First-principles data

Calculations on subsurface interstitial C under the Ni/Si-terminated NiSi(010) surface (axes b < a < c, 1.7 C atoms/nm², most stable site up to 2.15 Å deep) with rev-vdW-DF2 (remark: this method missed its lab check on pure metals; a host atom moved far off its site) yield an absorption energy (C referenced to gas-phase CH$_4$ − 2 H$_2$, negative = exothermic) of 2.42 eV and a relative energy (on-surface carbon taken as zero) of 0.67 eV.
Calculations on a Sr–vacancy defect pair ($\mathrm{Sr_{Hf}}$–$\mathrm{V_{O}}$) in m-HfO$_2$ (charge -2, on the O site with 3 Hf at 2.04 to 2.14 Å, atom: Hf with 6 O at 2.07 to 2.38 Å, 2.0 Å from the defect) with r²SCAN (remark: the vacancy's electrons may be shared out unevenly) yield a ground-state q$_{Bader}$(Hf) of 1.97 e and a Hf Bader charge variation ΔQ with respect to the perfect lattice of -0.68 e.
Calculations on dissolved Hf in PtAl2 in Fm-3m (rich limits set by the pure elements or spontaneous vacancies, ignoring other compounds) with RPBE on r2SCAN geometries (remark: the same calculation in r2SCAN missed its lab check) yield a Q (V_Al mechanism, equilibrium, Pt-rich, from the most stable site) of 1.59 eV and an activation energy for Al-vacancy-mediated diffusion at equilibrium under Al-rich conditions, referenced to the most stable site of 2.91 eV.
With PBEsol, we obtain for rutile TiO2 with 1 Y for Ti and 1 Cl for O in 16 formula units (lowest arrangement found, stress-free, space group Cm, the ideal rutile cell's axes a ≤ b) (remark: the same calculation in PBEsol on the r2SCAN+rVV10 structure missed its lab check; the rutile cell can't hold a distortion that may lower it) an ε$_∞$,aa of 6.41, a clamped-ion permittivity along the b axis of 6.41 and an optical-frequency dielectric constant for E ∥ c of 7.75.
With RPBE//rev-vdW-DF2, we obtain for the reaction ZrCp2Cl* → ZrCpCl* + (Cp)* on Al-terminated D023-ZrAl3(110) (remark: the barrier may be far too high, as the path may not begin at the reactant's lowest pose) an intrinsic activation energy of the surface step, from the adsorbed reactant of 0.99 eV.
Calculations on an Al atom (in AlCl2; bonded to 2 Cl, and to 2 O of the surface) of the adsorbed product of the step O-H* + AlCl3 → O-AlCl2* + HCl on hydroxylated (0001) surface of hexagonal La$_2$O$_3$ with 10.0 OH groups per nm² (coverage 0.83 per nm²) with HSE06 ΔSCF on r2SCAN+rVV10 geometries (remark: not checked against measurements; one of several forms of this termination; the surface is metastable, as it has a lower form; the product may have lower forms; a little less sure, as it converged slowly) yield an Al 2p3/2 chemical shift referenced to the aluminum atom bonded to 3 Cl in the free AlCl$_3$ molecule of -4.83 eV.
With HSE06, we obtain for Al on Si's site near the interface of SiO2 on Si(001) (model 3) (1.6 Å into the amorphous SiO2 from interface 2, at a site bonded to 4 O, Fermi level at the VBM of Si, against fcc Al and Si) (remark: one site in one model; a hybrid's energy for a metal is a doubtful reference; not checked against measurements) a ΔE$_f$, charge state -1 of 0.29 eV.
Calculations on Te on S's site in 1T-HfS2 in P-3m1 (in the growth that favours it most, with chemical potentials relative to the elements of -0.03 eV for Te and -1.27 eV for S) with r2SCAN+rVV10 with HSE06 band edges (remark: not checked against measurements) yield a charge-state +1 formation energy (E$_F$ at the VB maximum) of 0.07 eV, a charge-state 0 formation energy (E$_F$ at the VB maximum) of 0.20 eV and a defect formation energy with E$_F$ halfway between the VBM and CBM of 0.20 eV.
With LDA on r2SCAN+rVV10 geometries, we obtain for a vacuum-separated ZrO$_2$ (001) slab containing 6 cation planes and constructed from the antipolar orthorhombic structure (space group Pbca) (indexed on a 10.1 × 5.3 × 5.1 Å cell, bare, doped with 1 Ge for Zr per 53 Å² cell, dopants in the second cation layer) (remark: not checked against measurements) an energy of solution of germanium from rutile GeO$_2$, forming monoclinic ZrO$_2$ of 0.593 eV per Ge and a change in vacuum-level discontinuity on dopant incorporation (surface near the dopants minus remote surface) of 0.89 eV.
Calculations on a Zn atom (bonded to 4 O; 2.69 Å from the defect) at an O vacancy with two H 4.3 Å away (charge 0; as two H on metals; the missing O was bonded to 4 In; the metals nearest to the vacant site are In at 2.2 Å, In at 2.7 Å, In at 2.7 Å, In at 2.9 Å and Zn at 3.0 Å) in amorphous indium zinc oxide with an atomic In:Zn ratio of 1:2 with LAK on r2SCAN geometries (remark: such values missed their lab check; a learned potential made the glass; includes a lasting rearrangement of the glass) yield a C_Q (e²qQ/h) of ⁶⁷Zn of -28.9 MHz.
With r2SCAN+rVV10, we obtain for a single Si adatom on TiN(111), with a full layer of F in the places of the next N (remark: not checked against measurements; the adatom is metastable, as it's lower once it enters or rearranges the surface; functionals disagree on its spin; an idealized termination) an energy change on adsorbing an isolated atom on the surface (negative if bound) of -1.676 eV.
With rev-vdW-DF2, we obtain for atomic Cl adsorbed on Si-terminated C54-TiSi2(111) precovered with 1.7 C6H6 per nm² (1.82 nm² cell) a nearest surface Si distance from adsorbate Cl of 2.26 Å and a nearest surface Ti distance from adsorbate Cl of 2.77 Å.
Calculations on a Ca–vacancy defect pair ($\mathrm{Ca_{Ga}}$–$\mathrm{V_{Ga}}$) in beta-Ga$_2$O$_3$ (on the Ga site with 4 O neighbours at a mean 1.84 Å and the Ga site with 6 O neighbours at a mean 2.00 Å, net spin 1 μB at charge +1 and 2 μB at charge 0) with DD-r2SCAN (remark: the same atoms are lower as another defect; the spin is unsure; may be a broken-symmetry spin state; such values missed their lab check) yield an E$_{rel}$ (q = +1, from the q = 0 geometry) of 1.37 eV, a Huang–Rhys factor S for relaxation in charge state +1 from the geometry of charge state 0 of 35, a ħΩ (charge +1, +1/0 configuration coordinate) of 35 meV, an E$_{rel}$ (q = 0, from the q = +1 geometry) of 1.42 eV, a Huang–Rhys factor S for relaxation in charge state 0 from the geometry of charge state +1 of 33 and a ħΩ (charge 0, +1/0 configuration coordinate) of 38 meV.
Calculations on a Mg–Mg defect pair ($\mathrm{Mg_{B}}$–$\mathrm{Mg_{B}}$) in hexagonal BN (at the measured lattice, charge -2, atom: Mg with 4 N at 1.92 to 2.15 Å, part of the defect) with r²SCAN yield a ground-state q$_{Bader}$(Mg) of 1.61 e.
Calculations on substitutionally Sb-doped MgZnO$_2$ (Pmc21, 6.25% of Mg sites, 1.3×10²¹ cm⁻³) (ordered alloy, periodic array of neutral dopants, at the undoped r2SCAN lattice, site symmetry m, no spin-orbit coupling) with HSE06 on r2SCAN geometries (remark: not checked against measurements; another form is close in energy, and other methods may prefer it; the valence band edge is ill-defined) yield a calculated first moment of the second-lowest in-gap impurity band, measured from the VBM of 0.94 eV, a calculated second-lowest gap impurity band minimum relative to the VBM of 0.84 eV, a calculated top of the second-lowest impurity-state band lying in the gap relative to the valence band maximum of 0.96 eV, a filling of the second-lowest dopant-induced band in the gap of 100 %, a Sb weight of the second-lowest in-gap impurity band of 28 % and a localization on the atoms neighbouring Sb of the second-lowest in-gap impurity band of 55 %.
Calculations on the reaction C2H2* → CHC* + H* on Al/Cu-terminated η2-CuAl(001) (axes b < c < a) with r2SCAN+rVV10//rev-vdW-DF2 (remark: not checked against measurements) yield a reaction energy with each species adsorbed separately of 0.93 eV.